{"compound": "C4 Mo1 Ta4", "space_group": "I4/m", "method": "r²SCAN, with the LDA for the positron", "bulk positron lifetime [ps]": 126}
{"compound": "NiAs-type CuSn", "space_group": "P63/mmc", "method": "r²SCAN, with the LDA for the positron", "bulk positron lifetime [ps]": 162.2}